Computed values

- 1T-CrSe2, +3% biaxial strain parallel to (0001), zero out-of-plane strain: r²SCAN density of states within about 0.2 eV of the Fermi energy 0.520 states/eV per atom, average Fermi velocity 4.580 10⁵ m/s, spin polarization P close to the Fermi level 47.27 %, largest on-site spin moment 2.914 μB
- ZrTi2PtSi4 (space group Pm): WC density of states within about 0.2 eV of the Fermi energy 0.578 states/eV per atom
- C15 CaPd2, fixed EuPd2 cell: r2SCAN+rVV10 density of states within about 0.2 eV of the Fermi energy 0.509 states/eV per atom
- InNbV2 (space group Ama2), +1.5% biaxial strain parallel to (001), zero out-of-plane strain: GGA-PBE density of states within about 0.2 eV of the Fermi energy 1.375 states/eV per atom, strain energy 7.441 meV/atom, direction-averaged in-plane stress σ_ip (positive for tension) 4.667 GPa
- CuLaS4Y (space group I4mm): DFT-LDA density of states within about 0.2 eV of the Fermi energy 0.160 states/eV per atom
- C3Hf4N (space group Pm-3m): GGA-PBE density of states within about 0.2 eV of the Fermi energy 0.172 states/eV per atom, shear modulus (VRH average) 193.9 GPa, Young's modulus (Voigt–Reuss–Hill average) 462.1 GPa, single-crystal elastic constant C11 533.4 GPa, single-crystal elastic constant C12 107.7 GPa, single-crystal elastic constant C44 182.3 GPa
- B2NbTa (space group R-3m): GGA-PBE density of states within about 0.2 eV of the Fermi energy 0.200 states/eV per atom, average Fermi velocity 5.901 10⁵ m/s
- La2O6PtTi (space group P4/mmm), at a pressure of 6 GPa: PBE+U density of states within about 0.2 eV of the Fermi energy 0.233 states/eV per atom